Computed values

We ran DFT-LDA on niobium(II) sulfide (P63/mmc, No. 194) (wurtzite input cell) and found that its ⟨v_F⟩ is 3.746 10⁵ m/s and its energy relative to the NiAs-type phase is 544.1 meV atom⁻¹.